Relaxed structures from a DFT study of these cases:
- a Si dangling bond (backed by two C and one N) with added S near the interface of nitrided SiO2 on 4H-SiC(11-20)
- a Si dangling bond (backed by two C and one N) near the interface of nitrided SiO2 on 4H-SiC(11-20)

They can include metastable forms and reference structures, such as a clean host or a free molecule. Learned potentials proposed many of the starting structures, and made any amorphous part.

A periodic cell (C68H3N12O60SSi107, charge +2, net moment 1 μB), relaxed in HSE06:
251
Lattice="10.6618 0 0 0 10.0772 0 0.2082 1.0451 27.3764" pbc="T T T"
Si 2.633 0.163 0.608
C 2.718 2.139 0.564
Si 8.005 0.392 0.733
Si 9.946 5.41 0.707
Si 6.198 7.816 0.726
C 6.296 9.692 0.713
Si 1.002 2.925 0.761
Si 6.267 2.868 0.789
Si 4.592 5.295 0.79
Si 0.938 7.852 0.779
N 7.87 2.162 0.908
N 6.214 4.613 0.913
N 0.881 4.662 0.883
N 4.627 7.042 0.928
N 10.012 7.146 0.917
N 1 9.618 0.865
C 8.935 4.677 2.136
C 3.617 9.67 2.137
Si 0.078 0.236 2.191
Si 5.376 0.267 2.21
C 0.04 2.133 2.16
Si 3.593 2.759 2.221
Si 8.908 2.79 2.2
C 3.586 4.651 2.233
Si 1.833 5.3 2.236
Si 7.161 5.295 2.213
C 1.877 7.171 2.233
C 7.207 7.179 2.167
Si 3.651 7.762 2.221
Si 8.979 7.807 2.196
C 8.963 9.711 2.162
C 5.355 2.151 2.25
Si 2.722 0.226 3.719
Si 8.067 0.255 3.74
C 2.698 2.127 3.735
Si 9.823 5.296 3.739
Si 6.3 7.807 3.742
C 6.286 9.699 3.735
C 8.061 2.158 3.757
Si 0.929 2.766 3.754
Si 6.27 2.777 3.773
C 0.937 4.657 3.762
C 6.286 4.669 3.769
Si 4.498 5.286 3.774
C 4.519 7.185 3.777
C 9.833 7.194 3.759
Si 0.958 7.805 3.766
C 0.94 9.697 3.752
Si 0.06 0.247 5.291
Si 5.395 0.248 5.276
C 0.048 2.141 5.285
C 5.381 2.142 5.293
Si 3.602 2.761 5.285
Si 8.937 2.772 5.297
C 3.606 4.65 5.297
C 8.94 4.66 5.279
Si 1.829 5.285 5.297
Si 7.164 5.293 5.297
C 1.844 7.18 5.295
C 7.178 7.185 5.281
Si 3.622 7.807 5.298
Si 8.95 7.81 5.292
C 3.615 9.695 5.269
C 8.945 9.698 5.28
C 2.716 2.141 6.824
C 8.047 2.145 6.83
Si 0.939 2.766 6.826
Si 6.268 2.77 6.826
C 0.943 4.653 6.829
C 6.276 4.658 6.829
Si 4.496 5.286 6.83
Si 9.829 5.289 6.82
C 4.506 7.181 6.832
C 9.839 7.181 6.822
Si 0.953 7.807 6.827
Si 6.283 7.809 6.816
C 0.948 9.694 6.83
C 6.278 9.695 6.813
Si 2.724 10.325 6.816
Si 8.055 10.329 6.819
C 7.174 7.181 8.345
Si 5.391 10.329 8.348
C 5.381 2.144 8.353
C 10.714 2.139 8.36
Si 3.601 2.766 8.367
Si 8.932 2.765 8.369
C 3.61 4.655 8.362
C 8.942 4.653 8.358
Si 1.828 5.285 8.362
Si 7.161 5.29 8.36
C 1.843 7.178 8.353
Si 3.621 7.808 8.368
Si 8.951 7.807 8.357
C 3.611 9.696 8.358
C 8.946 9.694 8.355
Si 10.723 10.325 8.373
C 2.714 2.141 9.91
C 8.044 2.142 9.907
Si 0.928 2.76 9.905
Si 6.261 2.77 9.889
C 0.943 4.648 9.895
C 6.278 4.657 9.894
Si 4.496 5.288 9.897
Si 9.821 5.28 9.899
C 4.515 7.182 9.901
C 9.845 7.174 9.882
Si 0.963 7.803 9.895
Si 6.294 7.809 9.885
C 0.95 9.69 9.92
C 6.281 9.694 9.875
Si 2.729 10.324 9.909
Si 8.06 10.326 9.899
C 10.706 2.134 11.435
C 5.383 2.153 11.414
C 8.93 4.645 11.44
C 3.624 4.661 11.429
Si 1.832 5.272 11.429
Si 7.15 5.29 11.437
C 1.858 7.176 11.406
C 7.186 7.184 11.405
Si 8.974 7.806 11.427
C 3.615 9.7 11.45
C 8.947 9.695 11.431
Si 5.405 10.331 11.413
Si 3.589 2.77 11.458
Si 8.917 2.75 11.462
Si 3.641 7.806 11.453
Si 10.725 10.316 11.48
C 9.9 7.173 12.943
C 6.301 9.696 12.94
C 8.023 2.13 13.031
C 2.669 2.15 13.029
Si 0.89 2.724 13.008
Si 6.25 2.775 12.974
C 0.936 4.629 12.967
C 6.271 4.665 13.007
Si 4.483 5.294 12.994
Si 9.845 5.286 12.956
C 4.562 7.176 13.006
Si 1.006 7.796 12.973
Si 6.329 7.803 12.971
Si 2.713 10.345 13.003
Si 8.077 10.305 13.01
C 0.956 9.682 13.07
N 5.223 2.143 14.237
N 2.028 7.109 14.219
N 10.574 2.006 14.308
N 3.492 4.628 14.294
N 7.338 7.139 14.253
N 9.023 9.578 14.328
Si 1.887 5.377 14.404
Si 8.944 7.818 14.433
Si 5.354 10.462 14.367
Si 8.996 2.771 14.531
Si 3.646 2.879 14.465
C 9.004 4.673 14.535
Si 7.247 5.383 14.462
Si 3.598 7.827 14.477
C 3.656 9.692 14.47
Si 10.607 10.336 14.569
H 3.156 10.046 15.381
O 6.355 10.113 15.568
O 0.92 5.165 15.71
O 9.653 7.113 15.73
H 8.415 2.269 15.792
O 6.464 4.941 15.795
Si 9.985 5.505 15.913
O 4.187 7.318 15.892
O 3.145 2.525 15.981
O 0.447 9.904 16.073
O 4.159 4.674 17.101
Si 5.737 5.046 17.221
Si 6.388 10.008 17.155
Si 3.337 3.32 17.404
O 9.537 5.061 17.395
Si 4.632 7.589 17.422
O 5.125 9.115 17.598
O 7.759 9.319 17.581
Si 0.533 9.972 17.714
O 6.407 1.407 17.752
O 5.832 6.559 17.756
O 0.399 1.443 18.113
O 1.902 3.574 18.067
O 6.407 3.99 18.23
O 1.948 9.425 18.266
O 3.411 7.325 18.439
O 4.221 2.499 18.488
O 10.069 9.15 18.548
Si 5.827 2.559 18.694
Si 0.943 2.663 18.998
Si 9.865 5.018 18.978
Si 8.52 9.272 18.997
O 0.42 6.042 19.302
Si 2.739 8.49 19.33
O 10.319 3.535 19.423
O 7.897 8.011 19.786
O 8.614 5.48 19.904
O 8.25 10.575 19.927
O 3.949 9.275 20.052
O 6.292 2.314 20.203
O 1.804 2.162 20.268
O 1.781 7.894 20.492
Si 0.652 6.779 20.724
Si 8.429 6.855 20.76
Si 7.192 1.192 20.938
O 9.896 7.38 21.239
Si 4.559 9.753 21.46
O 6.136 10.14 21.451
Si 2.354 1.819 21.724
O 3.724 1 21.824
O 1.027 5.691 21.877
O 7.461 6.626 22.028
O 8.049 1.959 22.086
O 1.167 0.993 22.471
O 4.306 8.568 22.531
O 2.693 3.146 22.605
O 9.685 4.089 22.692
O 6.995 4.221 22.915
Si 8.3 3.263 23.008
Si 0.186 5.148 23.14
Si 6.833 5.793 23.275
O 5.295 6.284 23.559
Si 4.92 7.86 23.833
O 10.209 6.341 23.999
O 6.381 8.48 24.076
Si 1.008 10.857 24.056
Si 2.363 3.389 24.154
O 1.255 4.554 24.21
O 10.122 10.736 24.44
O 8.489 2.739 24.54
O 1.89 9.613 24.54
O 7.703 5.964 24.655
O 1.635 2.088 24.805
O 7.519 10.476 25.018
O 3.616 3.737 25.095
Si 9.099 6.652 25.098
O 3.985 8.223 25.125
O 8.881 8.244 25.066
Si 8.836 1.296 25.155
Si 7.41 8.89 25.208
Si 2.841 9.178 25.764
S 10.566 3.625 26.413
Si 4.056 4.007 26.615
O 9.562 6.124 26.586
O 3.382 10.494 26.625
O 6.911 8.381 26.65
O 9.121 1.306 26.756
O 5.597 3.479 26.847
O 1.884 8.381 26.805
O 4.114 5.625 26.863
H 5.969 11.081 27.196
